DFT results

With r²SCAN, we obtain for AlY<sub>2</sub>Zn<sub>16</sub> [No. 160] a mean atoms-in-molecules (AIM) charge on Y of 1.61 e, a mean atoms-in-molecules (AIM) charge on Zn of -0.24 e and a mean atoms-in-molecules (AIM) charge on Al of 0.54 e.

Calculations on Ca<sub>3</sub>GaN<sub>3</sub> [No. 63] with r²SCAN yield a cell volume per atom of 15.8 Å³ per atom.

Calculations on FeZn<sub>5</sub>Zr<sub>6</sub> [No. 71] with r²SCAN yield a ΔH<sub>f</sub> of -0.26 eV per atom.

With r2SCAN+rVV10, we obtain for Br<sub>2</sub>CaI<sub>2</sub>Na<sub>2</sub> [No. 12] a shortest Na–Br distance of 2.96 Å, a shortest Ca–Br distance of 2.97 Å and a shortest Ca–I distance of 3.04 Å.

With r2SCAN+rVV10, we obtain for Rb3In2Bi3 [Cmcm] a normalized first moment of the occupied Bi 6s projected density of states about E<sub>F</sub> of -10.60 eV, a number of electrons in occupied 6p states per Bi atom of 3.8 and a normalized first moment of the occupied Bi 6p projected density of states about E<sub>F</sub> of -1.92 eV.

With r²SCAN, we obtain for Nb<sub>6</sub>PtTa [No. 38] an interband imaginary permittivity ε″ at 3 eV of 16 and an interband imaginary permittivity ε″ at 5 eV of 15.

With r²SCAN, we obtain for PdPt<sub>4</sub>S<sub>8</sub> [No. 166] a color coordinate L* of 70, a CIELAB a* of -1, a b* coordinate in CIELAB colour space of -2 and a C* (CIELAB color) of 2.

With r2SCAN+rVV10, we obtain for CsAgBiBr5 [C2/c] a cell volume per atom of 36.8 Å³ per atom.